First-principles data

a shorted capacitor of polar (Pca21) Hf0.5Zr0.5O2 (001) between Mo(110) electrodes (10 cation planes thick, ordered alloy, bcc Mo strained to fit the film, abrupt single-domain model, polarization counted from cubic fluorite) was studied in PBEsol with a finer k-mesh on r²SCAN+rVV10 geometries (remark: the same calculation in HSE06 missed its lab check), where its n-type SBH (polarization away from the interface) equals 1.41 eV, its n-type Schottky barrier with polarisation pointing towards the interface equals 1.23 eV, its p-type Schottky barrier with polarisation pointing away from the interface equals 2.62 eV and its Schottky barrier for holes ΦBp (P toward the contact) equals 2.80 eV.

Within HSE06 band edges on the r²SCAN+rVV10 line-up, an orthorhombic (Pca2_1) Hf0.5Zr0.5O2(111) ferroelectric capacitor with Ru(0001) electrodes at zero bias (6 cation monolayers, chemically ordered, hcp Ru epitaxially strained to the film, sharp interfaces, monodomain, P referenced to Fm-3m fluorite, 1/2 ML O added at the top interface (1 ML = one per outermost cation), P pointing up) (remark: this method missed its lab check) is found to have an n-type SBH (polarization away from the interface) of 2.32 eV, an n-type Schottky barrier with polarisation pointing towards the interface of 2.87 eV, a p-type Schottky barrier with polarisation pointing away from the interface of 3.44 eV and a Schottky barrier for holes ΦBp (P toward the contact) of 2.90 eV.

a short-circuited Pt(001)/PbTiO3(001)/Pt(001) capacitor with a tetragonal P4mm film (16 cation planes thick, ending in TiO2 below and PbO above, fcc Pt strained to fit the film, abrupt single-domain model, polarized away from the top interface) was studied in RPBE on r²SCAN+rVV10 geometries (remark: the same calculation in HSE06 missed its lab check; a band edge is near the Fermi level in r2SCAN+rVV10, so carriers may spill into the film), where its n-type SBH (polarization away from the interface) equals 1.02 eV, its n-type Schottky barrier with polarisation pointing towards the interface equals -0.03 eV, its p-type Schottky barrier with polarisation pointing away from the interface equals 0.71 eV and its Schottky barrier for holes ΦBp (P toward the contact) equals 1.76 eV.

Within PBEsol with a finer k-mesh on r²SCAN+rVV10 geometries, a short-circuited Al(111)/wurtzite AlN(0001)/Al(111) capacitor (single-domain film of 10 cation layers, abrupt interfaces, fcc-Al coherently strained to the film) (remark: the same calculation in HSE06 missed its lab check; an electrode reconstructed) is found to have an n-type SBH (polarization away from the interface) of 1.82 eV, an n-type Schottky barrier with polarisation pointing towards the interface of 1.91 eV, a p-type Schottky barrier with polarisation pointing away from the interface of 2.40 eV and a Schottky barrier for holes ΦBp (P toward the contact) of 2.31 eV.

Within spin-polarized r²SCAN+rVV10 on geometries relaxed without spin, a short-circuited Pd(111)/wurtzite ZnO(0001)/Pd(111) capacitor (single-domain film of 8 cation layers, abrupt interfaces, fcc-Pd coherently strained to the film) (remark: the same calculation in HSE06 missed its lab check; sensitive to spin; a band edge is near the Fermi level in r2SCAN+rVV10, so carriers may spill into the film) is found to have an n-type SBH (polarization away from the interface) of 0.25 eV, an n-type Schottky barrier with polarisation pointing towards the interface of 0.30 eV, a p-type Schottky barrier with polarisation pointing away from the interface of 0.94 eV and a Schottky barrier for holes ΦBp (P toward the contact) of 0.89 eV.

Within HSE06 band edges on the r²SCAN+rVV10 line-up, a short-circuited Al(111)/wurtzite Al0.67Sc0.33N(0001)/Al(111) capacitor (8 cation planes thick, ordered alloy with zigzag chains of the rarer cation, fcc Al strained to fit the film, abrupt single-domain model, with 1/3 H added for each outermost cation at its top interface, polarized away from the top interface) (remark: this method missed its lab check; an electrode reconstructed) is found to have an n-type SBH (polarization away from the interface) of 1.35 eV, an n-type Schottky barrier with polarisation pointing towards the interface of 1.52 eV, a p-type Schottky barrier with polarisation pointing away from the interface of 2.92 eV and a Schottky barrier for holes ΦBp (P toward the contact) of 2.75 eV.

a shorted capacitor of wurtzite GaN (0001) between N-ended ZrN(111) electrodes (8 cation planes thick, rock-salt ZrN strained to fit the film, abrupt single-domain model) was studied in PBEsol with a finer k-mesh on r²SCAN+rVV10 geometries (remark: the same calculation in HSE06 missed its lab check; carriers spilled into the film in r2SCAN+rVV10, so barriers and fields reflect a pinned band edge, not the interface; in GaN, electron barriers came out too high and hole barriers too low), where its n-type SBH (polarization away from the interface) equals -0.55 eV, its n-type Schottky barrier with polarisation pointing towards the interface equals 0.55 eV, its p-type Schottky barrier with polarisation pointing away from the interface equals 2.45 eV and its Schottky barrier for holes ΦBp (P toward the contact) equals 1.36 eV.

Within HSE06 band edges on the r²SCAN+rVV10 line-up, a short-circuited Cr(111)/Hf0.5Zr0.5O2(111)/Cr(111) capacitor with the film in the ferroelectric Pca2_1 phase (6 cation monolayers, no alloy disorder, single-domain state, abrupt contacts to bcc Cr strained onto the film, P defined relative to centrosymmetric cubic fluorite) (remark: this method missed its lab check; the electrode is strained by up to 6.0%; sensitive to spin) is found to have an n-type SBH (polarization away from the interface) of 1.49 eV, an n-type Schottky barrier with polarisation pointing towards the interface of 1.91 eV, a p-type Schottky barrier with polarisation pointing away from the interface of 4.27 eV and a Schottky barrier for holes ΦBp (P toward the contact) of 3.85 eV.

a wurtzite Al0.67Sc0.33N(0001) film sandwiched between Ti-terminated TiN(111) electrodes under short-circuit conditions (8 cation planes thick, ordered alloy with zigzag chains of the rarer cation, at +1% biaxial strain, rock-salt TiN strained to fit the film, abrupt single-domain model) was studied in TASK on r²SCAN+rVV10 geometries (remark: the same calculation in HSE06 missed its lab check), where its n-type SBH (polarization away from the interface) equals 0.84 eV, its n-type Schottky barrier with polarisation pointing towards the interface equals 1.99 eV, its p-type Schottky barrier with polarisation pointing away from the interface equals 3.09 eV and its Schottky barrier for holes ΦBp (P toward the contact) equals 1.95 eV.

a wurtzite Al0.75Y0.25N(0001) film sandwiched between Ta-terminated TaN(111) electrodes under short-circuit conditions (8-cation-layer film, minority cations ordered in zigzag chains, NaCl-type TaN electrodes strained to the film's lattice, monodomain, sharp interfaces) was studied in LDA on r²SCAN+rVV10 geometries (remark: the same calculation in HSE06 missed its lab check; the electrode is strained by up to 7.8%; an electrode reconstructed), where its n-type SBH (polarization away from the interface) equals 0.80 eV, its n-type Schottky barrier with polarisation pointing towards the interface equals 1.18 eV, its p-type Schottky barrier with polarisation pointing away from the interface equals 1.99 eV and its Schottky barrier for holes ΦBp (P toward the contact) equals 1.61 eV.

a shorted capacitor of polar (Pca21) Hf0.5Zr0.5O2 (001) between W(110) electrodes (8 cation planes thick, ordered alloy, bcc W strained to fit the film, abrupt single-domain model, polarization counted from cubic fluorite, with 1/2 H added for each outermost cation at its top interface, polarized toward the top interface) was studied in PBEsol on r²SCAN+rVV10 geometries (remark: the same calculation in HSE06 missed its lab check), where its n-type SBH (polarization away from the interface) equals 1.37 eV, its n-type Schottky barrier with polarisation pointing towards the interface equals 1.50 eV, its p-type Schottky barrier with polarisation pointing away from the interface equals 2.68 eV and its Schottky barrier for holes ΦBp (P toward the contact) equals 2.55 eV.

a zero-bias junction of FE Hf0.5Zr0.5O2(001) (Pca2_1) with Ti-terminated TiN(111) on both sides (abrupt-interface monodomain model, ordered alloy 8 cation planes thick, TiN (rock salt) epitaxially strained to the film, P vs. cubic fluorite, added N coverage of 1/2 per outermost cation at the upper interface, P toward the upper interface) was studied in spin-polarized r²SCAN+rVV10 on geometries relaxed without spin (remark: the same calculation in HSE06 missed its lab check; a band edge is near the Fermi level in r2SCAN+rVV10, so carriers may spill into the film), where its n-type SBH (polarization away from the interface) equals 0.76 eV, its n-type Schottky barrier with polarisation pointing towards the interface equals 0.32 eV, its p-type Schottky barrier with polarisation pointing away from the interface equals 3.82 eV and its Schottky barrier for holes ΦBp (P toward the contact) equals 4.26 eV.

a short-circuited Mo(110)/HfO2(100)/Mo(110) capacitor with a tetragonal (P42/nmc) film (8 cation planes thick, clamped to the polar phase's lattice, pseudocubic indices, fourfold axis in the plane along the polar phase's long axis, bcc Mo strained to fit the film, abrupt single-domain model) was studied in PBEsol on r²SCAN+rVV10 geometries (remark: the same calculation in HSE06 missed its lab check), where its electron barrier height averaged over both interfaces equals 1.18 eV and its hole barrier height averaged over both interfaces equals 3.25 eV.

Within TASK on r²SCAN+rVV10 geometries, a shorted capacitor of tetragonal (P4mm) PbTiO3 (001) between Pd(001) electrodes (17 cation planes thick, ending in PbO, fcc Pd strained to fit the film, abrupt single-domain model) (remark: the same calculation in HSE06 missed its lab check) is found to have an n-type SBH (polarization away from the interface) of 1.75 eV, an n-type Schottky barrier with polarisation pointing towards the interface of 0.79 eV, a p-type Schottky barrier with polarisation pointing away from the interface of 0.77 eV and a Schottky barrier for holes ΦBp (P toward the contact) of 1.73 eV.

Within TASK on r²SCAN+rVV10 geometries, the short-circuited MoSi2/o-Hf0.5Zr0.5O2/MoSi2 heterostructure (polar Pca2_1 phase, Si-terminated electrodes, all layers (001)-oriented) (8 cation planes thick, ordered alloy, tetragonal MoSi2 strained to fit the film, abrupt single-domain model, polarization counted from cubic fluorite) (remark: the same calculation in HSE06 missed its lab check) is found to have an n-type SBH (polarization away from the interface) of 1.86 eV, an n-type Schottky barrier with polarisation pointing towards the interface of 2.64 eV, a p-type Schottky barrier with polarisation pointing away from the interface of 3.51 eV and a Schottky barrier for holes ΦBp (P toward the contact) of 2.72 eV.

Within TASK on r²SCAN+rVV10 geometries, a zero-bias junction of FE ZrO2(001) (Pca2_1) with W-terminated WN(0001) on both sides (8-cation-layer monodomain film, abrupt interfaces, NiAs-type WN electrodes strained to match, cubic fluorite as the polarization reference) (remark: the same calculation in HSE06 missed its lab check; the electrode is strained by up to 6.8%) is found to have an n-type SBH (polarization away from the interface) of 2.30 eV, an n-type Schottky barrier with polarisation pointing towards the interface of 2.29 eV, a p-type Schottky barrier with polarisation pointing away from the interface of 2.84 eV and a Schottky barrier for holes ΦBp (P toward the contact) of 2.85 eV.

Within RPBE on r²SCAN+rVV10 geometries, a zero-bias junction of FE HfO2(001) (Pca2_1) with Ti-terminated TiN(111) on both sides (8 cation monolayers, rocksalt TiN epitaxially strained to the ferroelectric, atomically sharp interfaces, monodomain, P referenced to the Fm-3m fluorite phase) (remark: the same calculation in HSE06 missed its lab check) is found to have an n-type SBH (polarization away from the interface) of 1.11 eV, an n-type Schottky barrier with polarisation pointing towards the interface of 1.12 eV, a p-type Schottky barrier with polarisation pointing away from the interface of 3.46 eV and a Schottky barrier for holes ΦBp (P toward the contact) of 3.46 eV.

Within RPBE on r²SCAN+rVV10 geometries, a short-circuited Ir(111)/wurtzite GaN(0001)/Ir(111) capacitor (single-domain film of 8 cation layers, abrupt interfaces, fcc-Ir coherently strained to the film) (remark: the same calculation in HSE06 missed its lab check; in GaN, electron barriers came out too high and hole barriers too low) is found to have an n-type SBH (polarization away from the interface) of 0.87 eV, an n-type Schottky barrier with polarisation pointing towards the interface of 1.41 eV, a p-type Schottky barrier with polarisation pointing away from the interface of 1.15 eV and a Schottky barrier for holes ΦBp (P toward the contact) of 0.60 eV.

a RhAl(110)/Pca2_1-HfO2(001)/RhAl(110) heterostructure under short-circuit boundary conditions (8-cation-layer monodomain film, abrupt interfaces, CsCl-type RhAl electrodes strained to match, cubic fluorite as the polarization reference) was studied in PBEsol on r²SCAN+rVV10 geometries (remark: the same calculation in HSE06 missed its lab check), where its n-type SBH (polarization away from the interface) equals 1.77 eV, its n-type Schottky barrier with polarisation pointing towards the interface equals 2.12 eV, its p-type Schottky barrier with polarisation pointing away from the interface equals 2.65 eV and its Schottky barrier for holes ΦBp (P toward the contact) equals 2.30 eV.

a zero-bias junction of FE HfO2(001) (Pca2_1) with Nb-terminated NbN(111) on both sides (8 cation monolayers, rocksalt NbN epitaxially strained to the ferroelectric, atomically sharp interfaces, monodomain, P referenced to the Fm-3m fluorite phase) was studied in RPBE on r²SCAN+rVV10 geometries (remark: the same calculation in HSE06 missed its lab check), where its n-type SBH (polarization away from the interface) equals 1.29 eV, its n-type Schottky barrier with polarisation pointing towards the interface equals 1.91 eV, its p-type Schottky barrier with polarisation pointing away from the interface equals 3.32 eV and its Schottky barrier for holes ΦBp (P toward the contact) equals 2.70 eV.

a wurtzite GaN(0001) film sandwiched between N-terminated TaN(111) electrodes under short-circuit conditions (thickness 8 cation planes, B1-TaN strained in plane to the ferroelectric, atomically sharp interfaces, monodomain) was studied in PBEsol with a finer k-mesh on r²SCAN+rVV10 geometries (remark: the same calculation in HSE06 missed its lab check; an electrode reconstructed; in GaN, electron barriers came out too high and hole barriers too low), where its n-type SBH (polarization away from the interface) equals 0.91 eV, its n-type Schottky barrier with polarisation pointing towards the interface equals 0.61 eV, its p-type Schottky barrier with polarisation pointing away from the interface equals 1.01 eV and its Schottky barrier for holes ΦBp (P toward the contact) equals 1.32 eV.

Within TASK on r²SCAN+rVV10 geometries, a shorted capacitor of wurtzite Al0.67Sc0.33N (0001) between N-ended NbN(111) electrodes (8 cation planes thick, ordered alloy with zigzag chains of the rarer cation, rock-salt NbN strained to fit the film, abrupt single-domain model) (remark: the same calculation in HSE06 missed its lab check; the electrode is strained by up to 5.0%; an electrode reconstructed) is found to have an n-type SBH (polarization away from the interface) of 2.03 eV, an n-type Schottky barrier with polarisation pointing towards the interface of 1.93 eV, a p-type Schottky barrier with polarisation pointing away from the interface of 1.95 eV and a Schottky barrier for holes ΦBp (P toward the contact) of 2.05 eV.

Within PBEsol on r²SCAN+rVV10 geometries, a shorted capacitor of wurtzite AlN (0001) between SrO-ended SrIrO3(001) electrodes (8 cation planes thick, cubic perovskite SrIrO3 strained to fit the film, abrupt single-domain model) (remark: the same calculation in HSE06 missed its lab check; an electrode reconstructed; carriers spilled into the film in r2SCAN+rVV10, so barriers and fields reflect a pinned band edge, not the interface) is found to have an n-type SBH (polarization away from the interface) of 4.34 eV, an n-type Schottky barrier with polarisation pointing towards the interface of 1.59 eV, a p-type Schottky barrier with polarisation pointing away from the interface of -0.22 eV and a Schottky barrier for holes ΦBp (P toward the contact) of 2.53 eV.

Within LDA on r²SCAN+rVV10 geometries, an MFM capacitor of tetragonal (P4mm) PbTiO3 (001) with its VN(001) top and bottom electrodes shorted (17 cation planes thick, ending in PbO, rock-salt VN strained to fit the film, abrupt single-domain model) (remark: the same calculation in HSE06 missed its lab check; the electrode is strained by up to 5.3%; carriers spilled into the film in r2SCAN+rVV10, so barriers and fields reflect a pinned band edge, not the interface) is found to have an n-type SBH (polarization away from the interface) of -0.11 eV, an n-type Schottky barrier with polarisation pointing towards the interface of -0.05 eV, a p-type Schottky barrier with polarisation pointing away from the interface of 1.77 eV and a Schottky barrier for holes ΦBp (P toward the contact) of 1.71 eV.

a P4mm KNbO3(001) ferroelectric capacitor with NiO2-terminated LaNiO3(001) top and bottom electrodes in short circuit (monodomain ferroelectric of 17 cation planes with KO terminations, cubic-perovskite-type LaNiO3 epitaxially strained to it, atomically sharp interfaces) was studied in PBEsol on r²SCAN+rVV10 geometries (remark: the same calculation in HSE06 missed its lab check; sensitive to spin; carriers spilled into the film in r2SCAN+rVV10, so barriers and fields reflect a pinned band edge, not the interface), where its n-type SBH (polarization away from the interface) equals 1.71 eV, its n-type Schottky barrier with polarisation pointing towards the interface equals 1.11 eV, its p-type Schottky barrier with polarisation pointing away from the interface equals -0.16 eV and its Schottky barrier for holes ΦBp (P toward the contact) equals 0.44 eV.

Within TASK on r²SCAN+rVV10 geometries, a short-circuited Ir(111)/wurtzite Al0.67Sc0.33N(0001)/Ir(111) capacitor (8 cation layers thick, ordered alloy with minority cations in zigzag chains, fcc Ir strained to match the film, abrupt interfaces, single domain) (remark: the same calculation in HSE06 missed its lab check) is found to have an n-type SBH (polarization away from the interface) of 2.01 eV, an n-type Schottky barrier with polarisation pointing towards the interface of 2.47 eV, a p-type Schottky barrier with polarisation pointing away from the interface of 1.96 eV and a Schottky barrier for holes ΦBp (P toward the contact) of 1.50 eV.

a shorted capacitor of wurtzite GaN (0001) between Mo(110) electrodes (8 cation planes thick, bcc Mo strained to fit the film, abrupt single-domain model) was studied in PBEsol on r²SCAN+rVV10 geometries (remark: the same calculation in HSE06 missed its lab check; a band edge is near the Fermi level in r2SCAN+rVV10, so carriers may spill into the film; in GaN, electron barriers came out too high and hole barriers too low), where its n-type SBH (polarization away from the interface) equals 0.04 eV, its n-type Schottky barrier with polarisation pointing towards the interface equals 1.09 eV, its p-type Schottky barrier with polarisation pointing away from the interface equals 1.86 eV and its Schottky barrier for holes ΦBp (P toward the contact) equals 0.80 eV.

a shorted capacitor of wurtzite Ga0.67Sc0.33N (0001) between Al(111) electrodes (8 cation planes thick, ordered alloy with zigzag chains of the rarer cation, fcc Al strained to fit the film, single domain) was studied in HSE06 band edges on the r²SCAN+rVV10 line-up (remark: this method missed its lab check; an electrode reconstructed; an interface reacted), where its n-type SBH (polarization away from the interface) equals 1.51 eV, its n-type Schottky barrier with polarisation pointing towards the interface equals 1.78 eV, its p-type Schottky barrier with polarisation pointing away from the interface equals 2.81 eV and its Schottky barrier for holes ΦBp (P toward the contact) equals 2.53 eV.

a shorted capacitor of polar (Pca21) Hf0.5Zr0.5O2 (001) between Ir(110) electrodes (8 cation planes thick, ordered alloy, fcc Ir strained to fit the film, abrupt single-domain model, polarization counted from cubic fluorite) was studied in LDA on r²SCAN+rVV10 geometries (remark: the same calculation in HSE06 missed its lab check), where its n-type SBH (polarization away from the interface) equals 1.91 eV, its n-type Schottky barrier with polarisation pointing towards the interface equals 2.00 eV, its p-type Schottky barrier with polarisation pointing away from the interface equals 2.08 eV and its Schottky barrier for holes ΦBp (P toward the contact) equals 1.99 eV.

a shorted capacitor of tetragonal (P4mm) KNbO3 (001) between Pt(001) electrodes (17 cation planes thick, ending in KO, fcc Pt strained to fit the film, abrupt single-domain model) was studied in TASK on r²SCAN+rVV10 geometries (remark: the same calculation in HSE06 missed its lab check), where its n-type SBH (polarization away from the interface) equals 1.57 eV, its n-type Schottky barrier with polarisation pointing towards the interface equals 0.63 eV, its p-type Schottky barrier with polarisation pointing away from the interface equals 0.87 eV and its Schottky barrier for holes ΦBp (P toward the contact) equals 1.81 eV.

a shorted capacitor of tetragonal (P4mm) BaTiO3 (001) between RuO2-ended SrRuO3(001) electrodes (17 cation planes thick, ending in BaO, cubic perovskite SrRuO3 strained to fit the film, abrupt single-domain model, with La in place of all the outermost cations at its top interface, polarized away from the top interface, reached by spontaneous reversal from the opposite polarity) was studied in PBEsol on r²SCAN+rVV10 geometries (remark: the same calculation in HSE06 missed its lab check; sensitive to spin; a band edge is near the Fermi level in r2SCAN+rVV10, so carriers may spill into the film), where its n-type SBH (polarization away from the interface) equals 0.19 eV, its n-type Schottky barrier with polarisation pointing towards the interface equals -0.05 eV, its p-type Schottky barrier with polarisation pointing away from the interface equals 1.63 eV and its Schottky barrier for holes ΦBp (P toward the contact) equals 1.87 eV.

a short-circuited Pd(001)/KNbO3(001)/Pd(001) capacitor with a tetragonal P4mm film (16 cation planes from NbO2 at the bottom to KO at the top, Pd (fcc) strained to the film's in-plane cell, sharp-interface monodomain model, P directed bottom to top after flipping spontaneously) was studied in r²SCAN+rVV10 (remark: the same calculation in HSE06 missed its lab check; carriers spilled into the film in r2SCAN+rVV10, so barriers and fields reflect a pinned band edge, not the interface), where its n-type SBH (polarization away from the interface) equals 0.00 eV, its n-type Schottky barrier with polarisation pointing towards the interface equals 0.49 eV, its p-type Schottky barrier with polarisation pointing away from the interface equals 1.99 eV and its Schottky barrier for holes ΦBp (P toward the contact) equals 1.50 eV.